Computed values

a-SiO2 slab with 4.1 surface OH per nm², reaction O-H* + Hf(NMe2)4 → O-Hf(NMe2)3* + HNMe2 (Hf(NMe2)4 = tetrakis(dimethylamido)hafnium) at a full inhibitor layer of 1,2,4-triazole (bound by triazole + OH* → C2H2N3* + H2O; 3.4 per nm²), less one molecule per cell,, 1.45 nm² cell | ωB97M-V//r²SCAN+rVV10 (remark: not checked against measurements; from a constrained structure, not a true saddle; one patch of a glass that a learned potential made; the slab has a lower form) | transition-state energy (relative to the separated reactants): -1.56 eV